underdense amorphous InGaZnO4 of density 4.75 g/cm³, In atom (bonded to 5 O at 2.07 to 2.24 Å), melt-quench model no. 1, without defects by r²SCAN with semicore states (remark: such values missed their lab check, which had only other elements; a learned potential made the glass) -> ¹¹⁵In nuclear quadrupole coupling constant (C_Q) -161 MHz